Simulation summary

Calculations on Y2NiZnO6 (R-3) with LAK (remark: doubtful: it includes the strain energy of another functional's geometry) yield a heat of formation of -2.60 eV per atom.
With r2SCAN, we obtain for BaPtBiO6 (P-31c, trigonal) an energy relative to the P312 ordering of -0.828 meV atom⁻¹.